Computed values

compound	case	theory	remark	energy of the transition state relative to the gas-phase reactant [eV]
reaction H2* → 2 H* on Ru(0001) precovered with 1.3 cymene per nm²	1.59 nm² cell, cymene: p-cymene	optB88-vdW//rev-vdW-DF2	the same calculation in rev-vdW-DF2 missed its lab check on clean surfaces' barriers; any barrier to entering the layer is left out; the top lies below the separated reactants or products	-0.37
N₂H₄* dissociation to NH₂NH* + H* on CO/Rh(111) with 9.9 CO species/nm²	1.01 nm² of surface per periodic cell	rev-vdW-DF2	this method missed its lab check on clean surfaces' barriers; any barrier to entering the layer is left out	-0.65